compound & space group & system & method & remark & result \\
\hline
oxygen interstitial near the interface between orthorhombic Hf0.5Zr0.5O2(100) and amorphous Al2O3 & - & 4.7 Å into the orthorhombic Hf0.5Zr0.5O2 from interface 2, bonded to 1 Hf + 2 Zr at charge 0, bonded to 2 Hf + 2 Zr at charge -2 & HSE06 & one site in one model; a metastable level; the defect moves or rebonds away from this site; its depth differs with its charge; this method missed its lab check & Fermi level above the amorphous Al2O3 VBM at which charge states -1 and -2 have equal formation energy 1.57 eV; thermodynamic transition level (-1/-2), energy below the conduction band minimum of amorphous Al2O3 3.87 eV \\
amorphous In-Ga-O with In:Ga = 1:2 & - & O atom (neighbours In at 2.05 Å (which has 6 O), In at 2.19 Å (5 O), In at 2.21 Å (6 O); 3.93 Å from the defect) at an O vacancy holding one H (charge -1; as H on metal; the missing O was bonded to 1 In and 2 Ga; nearest metals Ga at 1.7 Å, Ga at 1.9 Å, In at 2.2 Å, In at 3.2 Å and Ga at 3.5 Å) & LAK on r2SCAN geometries & such values missed their lab check; a learned potential made the glass; the structure isn't a minimum in HSE06; metals trap two of the electrons, and in HSE06 such forms are almost never as stable as charge +1 & ¹⁷O NMR quadrupolar coupling parameter C_Q 5.67 MHz; electric-field-gradient (EFG) asymmetry η 0.36 \\
layered hexagonal Al0.75Sc0.25N (layers constrained to be planar) co-doped with 4.17% Si on the cation sublattice and 4.17% C on the anion sublattice & - & zero pressure, one Al34Sc12Si2C2N46 SQS & PBEsol & not checked against measurements & energy relative to the wurtzite-type (B4) structure 101.7 meV per formula unit \\
reaction AlH(CH3)2* → AlH(CH3)* + CH3* on Al-terminated γ-TiAl(110) precovered with 7.3 I per nm² & - & surface cell area 1.37 nm² & harmonic transition-state theory on RPBE//rev-vdW-DF2 & the layer has a lower arrangement that the search missed; the barrier may be too high, as the path starts above the reactants' lowest state; the surface itself rearranges; counts from the reactant's rearranged layer; the top may be too high, as its layer is in a higher form than the reactant's; the search may have missed a lower arrangement of the layer; may include a further rebuilding of the surface; any barrier to entering the layer is left out; no saddle was found on the path & decadic logarithm of the reactive sticking coefficient at 300 °C in the absence of blocking by the layer -18.5 \\
(101)-oriented alpha-cristobalite SiO2 with 4.9 Q3 Si-OH surface sites per nm² & - & band of the Si-O stretch of O bonded to Si and W (mixed with the W-O stretch of O bonded to Si and W; one mode per cell) at the reacting site after the step O-SiMe3* + WF6 → O-WF5* + SiMe3F (earlier: SiMe3(NMe2) binds at O-H and loses NMe2 as HNMe2), cell area 1.6 nm² & rev-vdW-DF2 & such values missed their lab check in r2SCAN+rVV10; the product may have lower forms & harmonic vibrational frequency 996 cm-1 \\
(0001) face of beta-Si3N4 bearing 6.0 fluorine atoms and 6.0 NH per square nanometer & - & reaction Si* + F* + Htfac(g) → Si(tfac)* + HF(g) (tfac = trifluoroacetylacetonate) at a top Si atom (originally bonded to 3 N and 1 F), 1.50 nm² surface cell & r2SCAN+rVV10 & not checked against measurements & energy of reaction for ligand uptake 0.57 eV \\
bare (010) β-Ga2O3 & - & surface Ga atom (bonded to 3 O, and to C of the adsorbate; 0.1 Å above the adsorbate-free surface's top heavy atom) beside reacted ZnEt2 (split into C2H5Zn (on Ga and O) and C2H5 (on Ga)), adsorbed at a surface density of 0.73 × 10¹⁴ per cm² & HSE06 ΔSCF on r2SCAN+rVV10 geometries & its lab check passed, but had no case like this; the surface is metastable, as it has a lower form; other products may be lower & Ga 2p3/2 binding energy shift relative to the substrate peak -0.51 eV \\
Si(NH2)(OH)2-NH2 + 2 HF reaction in water (Si–N cleavage, silicon nitride cluster model) & - & explicit solvation by 3 extra waters, 1 molar etchant in preassociated form, associative channel & DLPNO-CCSD(T)/CBS//B3LYP-D4 plus ωB97M-V/SMD solvation & this method missed its lab check; the change with temperature is unreliable; ωB97M-V's Si-N barriers are far below those from measured etch rates & log₁₀(k_TST/s⁻¹) per bond (80 °C, [preassociated etchant] = 1 M) 7.0 \\
4H-SiC & P6_3mc & aluminum–aluminum defect pair (AlSi–AlSi), lowest formation energy configuration for each q & r2SCAN & not checked against measurements & trace of the relaxation volume tensor for q = -1, EF at the VBM 7.2 Å³; relaxation volume for q = -1, EF at the CBM 6.8 Å³; biaxial strain coefficient of the formation energy ((001) plane, tensile strain positive) in charge state -1, Fermi energy at the valence-band maximum -115 meV/%; dE_f/dε for uniaxial stress ∥ [100] (ε > 0 in tension, q = -1, EF = E_VBM, min. over orientations) -78 meV/%; maximum strain derivative of the defect formation energy over orientations, uniaxial tension along [100], charge state -1, Fermi level at the VBM 18 meV/% \\
MoSi2 & I4/mmm & substitutional potassium impurity at the molybdenum site (KMo) & PBEsol on r2SCAN geometries & not checked against measurements; may not be converged with the cell's size & solution energy of K relative to bulk K and bulk Mo 8.42 eV \\
amorphous Ga-Zn-O with Ga:Zn = 2:1 & - & Ga atom (neighbours O at 1.79, 1.84, 1.86 and 1.92 Å; nearest metal Ga at 2.86 Å; 3.55 Å from the defect) at an O vacancy (charge +2; the missing O was bonded to 3 Ga; nearest metals Ga at 2.0 Å, Ga at 2.5 Å, Ga at 3.1 Å, Ga at 3.5 Å and Ga at 3.5 Å) & r2SCAN ΔSCF & not checked against measurements; a learned potential made the glass; without the cell's charged background, about 0.2 eV higher per unit of positive charge & Ga 2p core-level shift (CLS) from the mean Ga binding energy in the pristine film 0.10 eV \\
cleavage of the In–P bond by aqueous OH⁻ in the In(OH)2(H2O)-PH2 cluster model of InP & - & hydrolytic pathway, 1 M etchant, 4 added explicit waters & LC-ωPBE-D3(BJ)/SMD//B3LYP-D4 & this method missed its lab check; the change with temperature is unreliable; the metal has fewer neighbors than in many solids, so may react far more easily than its film; the metal may hold too few waters; ωB97M-V's barriers on metals are below measured ones & lg(k/s⁻¹) per bond from Eyring theory at 80 °C and c(etchant) = 1 mol/L -2.1 \\